First-principles data

According to DD-RSH-CAM, Ca_Zn in cubic ordered ZnSe0.25S0.75 (space group #215) (ordered alloy) has a distance from the Ca atom to its nearest neighbour, S (charge +2) of 2.61 Å, a displacement of the Ca atom from the lattice site (charge +2) of 1.44 Å, a distance from the Ca atom to its nearest neighbour, S (charge 0) of 2.60 Å and a displacement of the Ca atom from the lattice site (charge 0) of 0.11 Å.